formula  system  method  remark  result
hydrogenated amorphous silicon carbide (SiC:H) with 42% H (modelled as Si40C44H60)  one HCl molecule, at one cell's bottleneck, centred 1.48 Å from the nearest atom of the undisturbed glass, closest contact H to H 0.96 Å, at the transition state  r²SCAN+rVV10  the glass is a bond-switching model; for the intact gas, which may also react with the glass; the gas reacts beyond the saddle  maximum guest harmonic frequency in the frozen-host approximation 1500 cm-1; 2nd highest guest harmonic frequency in the frozen-host approximation 960 cm-1; 3rd highest harmonic frequency of the guest (host atoms fixed) 660 cm-1; 4th highest guest harmonic frequency in the frozen-host approximation 340 cm-1; 5th highest guest harmonic frequency in the frozen-host approximation 210 cm-1
Hf0.5Zr0.5O2 with the monoclinic P21/c structure and 6.25% cationic substitution by Sn  polar-phase (111) in-plane lattice, ε∥ = 0%, this phase in its lowest-energy epitaxial orientation, single quasirandom Hf15Zr15Sn2O64 supercell  r2SCAN meta-GGA  not checked against measurements; the monoclinic phase is strongly distorted  pseudocubic lattice parameter, shortest axis 5.079 angstrom; intermediate pseudocubic lattice constant 5.191 angstrom; length of the longest pseudocubic cell edge 5.422 angstrom